When Ti4Cu2O [Fd-3m, no. 227] is calculated with DFT (r2SCAN), the formation energy per atom is -0.98 eV per atom. We ran DFT (PBEsol) on the (110) facet of rutile MgF2 (film thickness 16.4 Å) and found that its ionization energy is 8.85 eV. Experiment gives Ga0.2Al0.8Sb (alloy, F-43m) a band gap of 1.49 eV (300 K, cast ingot, p-type 8.6e17 to 2.8e18 cm-3, optical). We ran DFT (r2SCAN) on the neutral Sb vacancy (next to 3 Al and 1 Ga) in ordered Ga0.2Al0.8Sb [I-4, no. 82] (30 atoms/cell) and found that its calculated maximum gap around the Fermi energy is 0.327 eV and its calculated E_gap (HOMO-LUMO) is 0.000 eV. When a neutral Ge-on-Si antisite in Sr2AgGeSi2 [Fmmm] (24-atom cell) is calculated with hybrid DFT (HSE06), the density of states within about 0.4 eV of the Fermi energy is 0.145 states/eV per atom. We ran DFT (r2SCAN) on the neutral Ni vacancy (site 2 of 2) in CuNi2TeO6 [R3, no. 146] (40 atoms/cell) (remark: doubtful) and found that its density of states within about 0.4 eV of the Fermi energy is 0.257 states/eV per atom, its spin polarization near EF is -92.26 %, its total magnetic moment per cell is 4 Bohr magnetons and its highest spin magnetic moment among all atomic sites is 1.660 Bohr magnetons. When CrPd2Au [P4/mmm, no. 123] is calculated with r2SCAN+rVV10, the density of states within about 0.4 eV of the Fermi energy is 0.849 states/eV per atom, the spin polarization near EF is 59.07 % and the highest spin magnetic moment among all atomic sites is 3.600 Bohr magnetons. We ran vdW-DF2 on a neutral Ca vacancy (3-fold site) in SrCa2Cu2 [Cc] (30-atom cell, from the pure elements) (remark: doubtful: it includes the strain energy of another functional's geometry) and found that its formation enthalpy is 1.00 eV. When Ag substituting for Au in SrAu2Ga [P63/mmc] (1 in 16) is calculated with r2SCAN+SOC (remark: doubtful: it includes the strain energy of another functional's geometry), the substitutional energy is 0.62 eV.